First-principles data

- amorphous SiO2 with 4.1×10¹⁴ OH/cm², SiH2I2 adsorbed, 1.45 nm² cell: r²SCAN+rVV10 (remark: one patch of a glass that a learned potential made; the slab has a lower form) minimum I(molecule)–H(surface) distance 2.62 Å, net Bader charge on the adsorbed molecule 0.09 e